According to ωB97M-V/SMD//B3LYP-D4, the In–O bond-breaking reaction of In(OH)2(H2O)-OIn(OH)2(H2O) (In2O3 cluster model) in water with NH2OH as the O-nucleophile (3 further explicit waters, etchant at 1 mol/L, a path on which the metal first binds the new group) (remark: this method missed its lab check; includes the metal's uptake of water; the metal may hold too few waters; forms with a further bridge, which can be much lower, were left out) has a Gibbs free energy of the reactant complex relative to the separated reactants at 25 °C of -22.2 kJ mol⁻¹, a relative Gibbs energy of TS1 (In-O formation, 25 °C, separated reactants taken as zero) of -7.3 kJ mol⁻¹, a free energy of intermediate 1 (bond not yet cleaved, new ligand other than water bound to the metal) at 25 °C with respect to the separated reactants of -36.1 kJ mol⁻¹, a Gibbs free energy of the second intermediate (bond intact, new non-water ligand on the metal) relative to the separated reactants at 25 °C of -41.4 kJ mol⁻¹, a free energy at 25 °C of the third activated complex (cleavage of the In-O bond) with the separated reactants taken as zero of -9.5 kJ mol⁻¹ and a relative Gibbs energy of the post-reaction complex (25 °C, separated reactants as zero) of -14.0 kJ mol⁻¹.
At the a collision-limit estimate on ωB97M(2)//PBE0-D3(BJ) level, the gas-phase reaction SiEtF3 → SiEtF2 + F (remark: not checked against measurements) shows a common logarithm of an upper bound on the high-pressure-limit rate constant in s⁻¹ at 200 °C of -57.4, a common logarithm of an upper bound on the high-pressure-limit rate constant in s⁻¹ at 300 °C of -44.4 and a common logarithm of an upper bound on the high-pressure-limit rate constant in s⁻¹ at 400 °C of -35.2.
According to rev-vdW-DF2 on r2SCAN+rVV10 geometries, the reaction Ti-O + H2O → Ti-OH + H-O of one molecule with one Ti-O bond in TiSi2O6 in non-crystalline form (at the bond with the lowest transition state found) (remark: barely checked against measurements; a learned potential made the glass; probably about 0.2 eV too low, to judge by coupled cluster on molecules; the search is unsure in glasses with a metal) has a transition-state energy above the molecule's lowest state beside the bond of 0.52 eV.
At the PBEsol on rescaled r2SCAN geometries level, cubic W (Im-3m) (remark: not checked against measurements) shows a bulk ballistic G/A along [011] (T = 300 K) of 0.907 ×10¹⁵ S/m².